Calculated properties

YRh3B2 [P6/mmm], r2SCAN structure / LAK + Boltzmann transport with a constant mean free path (remark: the same calculation in r2SCAN missed its lab check; a component's sign depends on the scattering that is assumed; so anisotropic that a polycrystal's value can lie far from the mean) / ordinary weak-field Hall coefficient at 295 K (negative if electron-like) (field along a): 1.33 ×10⁻¹⁰ m³/C / ordinary weak-field Hall coefficient at 295 K (negative if electron-like) (field along c): 0.390 ×10⁻¹⁰ m³/C / ordinary weak-field Hall coefficient at 295 K (negative if electron-like) (averaged over directions): 1.02 ×10⁻¹⁰ m³/C
HfWSi [#62], at the r2SCAN equilibrium geometry, lattice constants ordered b < a < c / r²SCAN+SOC + Boltzmann transport with a constant mean free path (remark: the same calculation in r2SCAN missed its lab check; a component's sign depends on the scattering that is assumed) / ordinary weak-field Hall coefficient at 295 K (negative if electron-like) (field along a): 1.75 ×10⁻¹⁰ m³/C / ordinary weak-field Hall coefficient at 295 K (negative if electron-like) (field along b): -5.87 ×10⁻¹⁰ m³/C / ordinary weak-field Hall coefficient at 295 K (negative if electron-like) (field along c): 2.23 ×10⁻¹⁰ m³/C / ordinary weak-field Hall coefficient at 295 K (negative if electron-like) (averaged over directions): -0.626 ×10⁻¹⁰ m³/C
CaCu4P2 [#136], r2SCAN-relaxed structure / PBEsol + Boltzmann transport with a constant mean free path (remark: the same calculation in r2SCAN missed its lab check; so anisotropic that a polycrystal's value can lie far from the mean) / ordinary weak-field Hall coefficient at 295 K (negative if electron-like) (field along a): -0.635 ×10⁻¹⁰ m³/C / ordinary weak-field Hall coefficient at 295 K (negative if electron-like) (field along c): -16.5 ×10⁻¹⁰ m³/C / ordinary weak-field Hall coefficient at 295 K (negative if electron-like) (averaged over directions): -5.93 ×10⁻¹⁰ m³/C
ZrIrSn [#189], r2SCAN-relaxed structure / LAK + Boltzmann transport with a constant relaxation time (remark: the same calculation in r2SCAN missed its lab check on Hall coefficients for a constant mean free path; so anisotropic that a polycrystal's value can lie far from the mean; numerically unsure, as it hardly conducts in one direction) / ordinary weak-field Hall coefficient at 295 K (negative if electron-like) (field along a): 11.7 ×10⁻¹⁰ m³/C / ordinary weak-field Hall coefficient at 295 K (negative if electron-like) (field along c): 64.8 ×10⁻¹⁰ m³/C / ordinary weak-field Hall coefficient at 295 K (negative if electron-like) (averaged over directions): 29.4 ×10⁻¹⁰ m³/C
Y5Pt3 [#193], r2SCAN-relaxed structure / r²SCAN + Boltzmann transport with a constant relaxation time (remark: this method missed its lab check on Hall coefficients for a constant mean free path; the mean Hall coefficient's sign depends on the scattering that is assumed; so anisotropic that a polycrystal's value can lie far from the mean) / ordinary weak-field Hall coefficient at 295 K (negative if electron-like) (field along a): 1.08 ×10⁻¹⁰ m³/C / ordinary weak-field Hall coefficient at 295 K (negative if electron-like) (field along c): -2.96 ×10⁻¹⁰ m³/C / ordinary weak-field Hall coefficient at 295 K (negative if electron-like) (averaged over directions): -0.265 ×10⁻¹⁰ m³/C
Zr5Sn3P [P63/mcm], r2SCAN structure / LAK + Boltzmann transport with a constant relaxation time (remark: the same calculation in r2SCAN missed its lab check on Hall coefficients for a constant mean free path; a component's sign depends on the scattering that is assumed) / ordinary weak-field Hall coefficient at 295 K (negative if electron-like) (field along a): 6.16 ×10⁻¹⁰ m³/C / ordinary weak-field Hall coefficient at 295 K (negative if electron-like) (field along c): -3.01 ×10⁻¹⁰ m³/C / ordinary weak-field Hall coefficient at 295 K (negative if electron-like) (averaged over directions): 3.10 ×10⁻¹⁰ m³/C
B2 MgTl [#221] / r²SCAN + Boltzmann transport with electron-phonon scattering (remark: this method missed its lab check on Hall coefficients for a constant mean free path; may not be converged) / ordinary weak-field Hall coefficient at 295 K (negative if electron-like): -0.027 ×10⁻¹⁰ m³/C
Sr2Bi3 [#52], crystal structure from r²SCAN, lattice constants ordered c < b < a / PBEsol + Boltzmann transport with a constant relaxation time (remark: the same calculation in r2SCAN missed its lab check on Hall coefficients for a constant mean free path; without dispersion, so weakly bound layers or chains may lie too far apart; so anisotropic that a polycrystal's value can lie far from the mean) / ordinary weak-field Hall coefficient at 295 K (negative if electron-like) (field along a): 3.47 ×10⁻¹⁰ m³/C / ordinary weak-field Hall coefficient at 295 K (negative if electron-like) (field along b): -15.4 ×10⁻¹⁰ m³/C / ordinary weak-field Hall coefficient at 295 K (negative if electron-like) (field along c): -13.6 ×10⁻¹⁰ m³/C / ordinary weak-field Hall coefficient at 295 K (negative if electron-like) (averaged over directions): -8.50 ×10⁻¹⁰ m³/C
Zr5Sb3As [#193], r2SCAN-relaxed structure / r²SCAN+SOC + Boltzmann transport with a constant mean free path (remark: the same calculation in r2SCAN missed its lab check; a component's sign depends on the scattering that is assumed) / ordinary weak-field Hall coefficient at 295 K (negative if electron-like) (field along a): -5.27 ×10⁻¹⁰ m³/C / ordinary weak-field Hall coefficient at 295 K (negative if electron-like) (field along c): -1.15 ×10⁻¹⁰ m³/C / ordinary weak-field Hall coefficient at 295 K (negative if electron-like) (averaged over directions): -3.90 ×10⁻¹⁰ m³/C
TiS [#187], r2SCAN-relaxed structure / PBEsol + Boltzmann transport with a constant mean free path (remark: the same calculation in r2SCAN missed its lab check; a component's sign depends on the scattering that is assumed) / ordinary weak-field Hall coefficient at 295 K (negative if electron-like) (field along a): 41.9 ×10⁻¹⁰ m³/C / ordinary weak-field Hall coefficient at 295 K (negative if electron-like) (field along c): -4.78 ×10⁻¹⁰ m³/C / ordinary weak-field Hall coefficient at 295 K (negative if electron-like) (averaged over directions): 26.3 ×10⁻¹⁰ m³/C
HfReSi [P-62m], r2SCAN structure / PBEsol + Boltzmann transport with a constant relaxation time (remark: the same calculation in r2SCAN missed its lab check on Hall coefficients for a constant mean free path; so anisotropic that a polycrystal's value can lie far from the mean) / ordinary weak-field Hall coefficient at 295 K (negative if electron-like) (field along a): 7.80 ×10⁻¹⁰ m³/C / ordinary weak-field Hall coefficient at 295 K (negative if electron-like) (field along c): 26.3 ×10⁻¹⁰ m³/C / ordinary weak-field Hall coefficient at 295 K (negative if electron-like) (averaged over directions): 14.0 ×10⁻¹⁰ m³/C
Mo3Ir [Pm-3n], r2SCAN structure / LAK + Boltzmann transport with a constant relaxation time (remark: the same calculation in r2SCAN missed its lab check on Hall coefficients for a constant mean free path; the lattice has imaginary phonons at 295 K in one or more functionals; the mean Hall coefficient's sign depends on the scattering that is assumed) / ordinary weak-field Hall coefficient at 295 K (negative if electron-like): -2.13 ×10⁻¹⁰ m³/C
ZrBr [#166], r2SCAN-relaxed structure / PBEsol + Boltzmann transport with a constant mean free path (remark: the same calculation in r2SCAN missed its lab check; without dispersion, so weakly bound layers or chains may lie too far apart; its Fermi surface is small, so slight doping could change this greatly; it has a gap, or nearly one, in some functional, so may be no metal; the mean Hall coefficient's sign depends on the scattering that is assumed; so anisotropic that a polycrystal's value can lie far from the mean; numerically unsure, as it hardly conducts in one direction) / ordinary weak-field Hall coefficient at 295 K (negative if electron-like) (field along a): -194 ×10⁻¹⁰ m³/C / ordinary weak-field Hall coefficient at 295 K (negative if electron-like) (field along c): -0.642 ×10⁻¹⁰ m³/C / ordinary weak-field Hall coefficient at 295 K (negative if electron-like) (averaged over directions): -129 ×10⁻¹⁰ m³/C
CaZnSi [P63/mmc], r2SCAN structure / LAK + Boltzmann transport with a constant relaxation time (remark: the same calculation in r2SCAN missed its lab check on Hall coefficients for a constant mean free path; the mean Hall coefficient's sign depends on the scattering that is assumed) / ordinary weak-field Hall coefficient at 295 K (negative if electron-like) (field along a): 80.5 ×10⁻¹⁰ m³/C / ordinary weak-field Hall coefficient at 295 K (negative if electron-like) (field along c): 319 ×10⁻¹⁰ m³/C / ordinary weak-field Hall coefficient at 295 K (negative if electron-like) (averaged over directions): 160 ×10⁻¹⁰ m³/C
fluorite-type NbH2 [#225] / RPBE + Boltzmann transport with electron-phonon scattering (remark: the same calculation in r2SCAN missed its lab check on Hall coefficients for a constant mean free path) / ordinary weak-field Hall coefficient at 295 K (negative if electron-like): -1.79 ×10⁻¹⁰ m³/C / phonon-limited Hall mobility at 295 K: 14 cm²/(V s)
PdBe5 [#216], r2SCAN-relaxed structure / LAK + Boltzmann transport with a constant mean free path (remark: the same calculation in r2SCAN missed its lab check) / ordinary weak-field Hall coefficient at 295 K (negative if electron-like): 5.72 ×10⁻¹⁰ m³/C
Y5Ru2 [#15], r²SCAN geometry, b < c < a setting / r²SCAN+SOC + Boltzmann transport with a constant mean free path (remark: the same calculation in r2SCAN missed its lab check) / ordinary weak-field Hall coefficient at 295 K (negative if electron-like) (averaged over directions): -7.17 ×10⁻¹⁰ m³/C
Cu5Sn2S7 [#5], r²SCAN geometry, b < c < a setting / LAK + Boltzmann transport with a constant mean free path (remark: the same calculation in r2SCAN missed its lab check) / ordinary weak-field Hall coefficient at 295 K (negative if electron-like) (averaged over directions): 12.1 ×10⁻¹⁰ m³/C
Cu2GeS3 [#44], structure optimized with r2SCAN, axes chosen so that b > c > a / r²SCAN + Boltzmann transport with a constant mean free path (remark: this method missed its lab check; its Fermi surface is small, so slight doping could change this greatly; it has a gap, or nearly one, in some functional, so may be no metal; a component's sign depends on the scattering that is assumed; so anisotropic that a polycrystal's value can lie far from the mean) / ordinary weak-field Hall coefficient at 295 K (negative if electron-like) (field along a): -1240 ×10⁻¹⁰ m³/C / ordinary weak-field Hall coefficient at 295 K (negative if electron-like) (field along b): 369 ×10⁻¹⁰ m³/C / ordinary weak-field Hall coefficient at 295 K (negative if electron-like) (field along c): -1090 ×10⁻¹⁰ m³/C / ordinary weak-field Hall coefficient at 295 K (negative if electron-like) (averaged over directions): -656 ×10⁻¹⁰ m³/C
BaCu2Sb2 [P4/nmm], r2SCAN structure / PBEsol + Boltzmann transport with a constant relaxation time (remark: the same calculation in r2SCAN missed its lab check on Hall coefficients for a constant mean free path; so anisotropic that a polycrystal's value can lie far from the mean) / ordinary weak-field Hall coefficient at 295 K (negative if electron-like) (field along a): 6.03 ×10⁻¹⁰ m³/C / ordinary weak-field Hall coefficient at 295 K (negative if electron-like) (field along c): 1.64 ×10⁻¹⁰ m³/C / ordinary weak-field Hall coefficient at 295 K (negative if electron-like) (averaged over directions): 4.57 ×10⁻¹⁰ m³/C
CaPdIn2 [#63], structure optimized with r2SCAN, axes chosen so that b > c > a / PBEsol + Boltzmann transport with a constant mean free path (remark: the same calculation in r2SCAN missed its lab check; a component's sign depends on the scattering that is assumed) / ordinary weak-field Hall coefficient at 295 K (negative if electron-like) (field along a): -0.827 ×10⁻¹⁰ m³/C / ordinary weak-field Hall coefficient at 295 K (negative if electron-like) (field along b): 3.52 ×10⁻¹⁰ m³/C / ordinary weak-field Hall coefficient at 295 K (negative if electron-like) (field along c): -0.760 ×10⁻¹⁰ m³/C / ordinary weak-field Hall coefficient at 295 K (negative if electron-like) (averaged over directions): 0.646 ×10⁻¹⁰ m³/C
HfCuSi [#62], at the r2SCAN equilibrium geometry, lattice constants ordered b < a < c / r²SCAN+SOC + Boltzmann transport with a constant relaxation time (remark: the same calculation in r2SCAN missed its lab check on Hall coefficients for a constant mean free path) / ordinary weak-field Hall coefficient at 295 K (negative if electron-like) (field along a): 3.75 ×10⁻¹⁰ m³/C / ordinary weak-field Hall coefficient at 295 K (negative if electron-like) (field along b): 3.83 ×10⁻¹⁰ m³/C / ordinary weak-field Hall coefficient at 295 K (negative if electron-like) (field along c): 2.64 ×10⁻¹⁰ m³/C / ordinary weak-field Hall coefficient at 295 K (negative if electron-like) (averaged over directions): 3.41 ×10⁻¹⁰ m³/C
K [#63], cell setting with a < b < c / RPBE + Boltzmann transport with electron-phonon scattering (remark: the same calculation in r2SCAN missed its lab check on Hall coefficients for a constant mean free path; in the main functional it relaxed into a higher symmetry) / ordinary weak-field Hall coefficient at 295 K (negative if electron-like) (field along a): -5.05 ×10⁻¹⁰ m³/C / ordinary weak-field Hall coefficient at 295 K (negative if electron-like) (field along b): -5.05 ×10⁻¹⁰ m³/C / ordinary weak-field Hall coefficient at 295 K (negative if electron-like) (field along c): -5.04 ×10⁻¹⁰ m³/C / ordinary weak-field Hall coefficient at 295 K (negative if electron-like) (averaged over directions): -5.05 ×10⁻¹⁰ m³/C / phonon-limited Hall mobility at 295 K (from the means over directions): 74 cm²/(V s)
Lu3Ni8Al [#194], r2SCAN-relaxed structure / HSE06 + Boltzmann transport with a constant mean free path (remark: the same calculation in r2SCAN missed its lab check) / ordinary weak-field Hall coefficient at 295 K (negative if electron-like) (field along a): 0.213 ×10⁻¹⁰ m³/C / ordinary weak-field Hall coefficient at 295 K (negative if electron-like) (field along c): 7.23 ×10⁻¹⁰ m³/C / ordinary weak-field Hall coefficient at 295 K (negative if electron-like) (averaged over directions): 2.55 ×10⁻¹⁰ m³/C
La2Ni5B4 [#12], r²SCAN geometry, b < c < a setting / LAK + Boltzmann transport with a constant relaxation time (remark: the same calculation in r2SCAN missed its lab check on Hall coefficients for a constant mean free path; so anisotropic that a polycrystal's value can lie far from the mean) / ordinary weak-field Hall coefficient at 295 K (negative if electron-like) (averaged over directions): -0.698 ×10⁻¹⁰ m³/C
SrPt3Al2 [#191], r2SCAN-relaxed structure / LAK + Boltzmann transport with a constant relaxation time (remark: the same calculation in r2SCAN missed its lab check on Hall coefficients for a constant mean free path; so anisotropic that a polycrystal's value can lie far from the mean) / ordinary weak-field Hall coefficient at 295 K (negative if electron-like) (field along a): 1.35 ×10⁻¹⁰ m³/C / ordinary weak-field Hall coefficient at 295 K (negative if electron-like) (field along c): -4.32 ×10⁻¹⁰ m³/C / ordinary weak-field Hall coefficient at 295 K (negative if electron-like) (averaged over directions): -0.543 ×10⁻¹⁰ m³/C
CuAuSn [#139], r2SCAN-relaxed structure / r²SCAN + Boltzmann transport with a constant mean free path (remark: this method missed its lab check; the bands' parts of the mean Hall coefficient nearly cancel, so unequal scattering could change even its sign) / ordinary weak-field Hall coefficient at 295 K (negative if electron-like) (field along a): -0.546 ×10⁻¹⁰ m³/C / ordinary weak-field Hall coefficient at 295 K (negative if electron-like) (field along c): -0.335 ×10⁻¹⁰ m³/C / ordinary weak-field Hall coefficient at 295 K (negative if electron-like) (averaged over directions): -0.476 ×10⁻¹⁰ m³/C
B2 LuAu [Pm-3m] / RPBE + Boltzmann transport with electron-phonon scattering (remark: the same calculation in r2SCAN missed its lab check on Hall coefficients for a constant mean free path) / ordinary weak-field Hall coefficient at 295 K (negative if electron-like): 1.06 ×10⁻¹⁰ m³/C / phonon-limited Hall mobility at 295 K: 6.5 cm²/(V s)
B2 LiHg, r2SCAN-relaxed structure / r²SCAN + Boltzmann transport with a constant relaxation time (remark: this method missed its lab check on Hall coefficients for a constant mean free path) / ordinary weak-field Hall coefficient at 295 K (negative if electron-like): -0.902 ×10⁻¹⁰ m³/C
Cr3Si-type Mo3Os, r2SCAN-relaxed structure / HSE06 + Boltzmann transport with a constant relaxation time (remark: the same calculation in r2SCAN missed its lab check on Hall coefficients for a constant mean free path; the mean Hall coefficient's sign depends on the scattering that is assumed) / ordinary weak-field Hall coefficient at 295 K (negative if electron-like): 0.925 ×10⁻¹⁰ m³/C
fcc Li, r2SCAN-relaxed structure / PBEsol + Boltzmann transport with a constant mean free path (remark: the same calculation in r2SCAN missed its lab check) / ordinary weak-field Hall coefficient at 295 K (negative if electron-like): -1.17 ×10⁻¹⁰ m³/C
C15 NaPt2, r2SCAN-relaxed structure / HSE06 + Boltzmann transport with a constant relaxation time (remark: the same calculation in r2SCAN missed its lab check on Hall coefficients for a constant mean free path) / ordinary weak-field Hall coefficient at 295 K (negative if electron-like): 1.86 ×10⁻¹⁰ m³/C